Simulation summary

compound; space group; functional; result
BaSrAu; I4mm; r2SCAN+rVV10; "unscreened plasma energy of free electrons 3.64 eV; least unscreened plasma energy over polarisations 3.59 eV; lowest plasmon 6.83 eV; plasmonic quality −ε1/ε2 at 633 nm 0.84; sunlight absorbed by an opaque piece 43 %; daylight through a 10 nm film 51 %"
ZrPd2Au; I4/mmm; r²SCAN; volume 16.7 Å³ per atom
SrCa4Ag5; P4/mmm; r²SCAN; volume 25.9 Å³ per atom
Zr5Sn3B; P6_3/mcm; r²SCAN; "nearest neighbours (Zr–B) 2.44 Å; nearest neighbours (Zr–Zr) 2.91 Å; nearest neighbours (Zr–Sn) 2.96 Å"